Simulation summary

DFT-r2SCAN gives an additional potassium atom in the amorphous La2O3 matrix (charge +1, mean over cells' lowest sites) (remark: this method missed its lab check; a learned potential made the glass) a distance from K to its nearest atom of 2.50 Å.